Computed values

rVV10 run on CoC4N2H4Br2 (Cmmm, #65) finished: net spin moment = 0.1 μB/atom
optB88-vdW run on CuCo2Sn2 (Pmma, #51), +1.6% biaxial strain parallel to (100), zero out-of-plane strain finished: net spin moment = 0.1 μB/atom
HISS run on TaFe4Cd (F-43m) finished: net spin moment = 1.6 μB/atom
PBEsol+SOC run on CuMoFe2Pt4 (P4/mmm, #123) finished: net spin moment = 0.8 μB/atom
PBEsol run on TiRu6Ge6 (P6/mmm, #191), constrained to the TiCo6Ge6 lattice finished: net spin moment = 0.1 μB/atom
r2SCAN run on MoFe3B4 (Cm) finished: net spin moment = 0.9 μB/atom
HSEsol run on FePd7 (I4/mmm, #139) finished: net spin moment = 0.8 μB/atom
r2SCAN run on FeRh2S4 (P-1, #2), ε_[001] = -1%, uniaxial finished: net spin moment = 0.0 μB/atom
PBEsol run on Ru5Cu2Ni (R-3m, #166) finished: net spin moment = 0.1 μB/atom
r2SCAN+rVV10 run on CrBrI2 (Cmcm, #63) (remark: not the ground state) finished: net spin moment = 0.8 μB/atom
PBEsol run on BaSrMnZn2As2O2 (I4mm) finished: net spin moment = 0.5 μB/atom
r2SCAN+SOC run on CrS (P63/mmc) (remark: not the ground state) finished: net spin moment = 2.0 μB/atom
mTASK run on RuAg3Co2 (P3m1, #156) finished: net spin moment = 0.9 μB/atom
r2SCAN run on YCuF6 (R-3) finished: net spin moment = 0.2 μB/atom
HSE06 run on Pd2FeCo (Imm2, #44) finished: net spin moment = 1.5 μB/atom
r2SCAN run on Fe5Co6Ga (Cmmm, #65), [001], [010] shear strain component = +2.25% finished: net spin moment = 2.1 μB/atom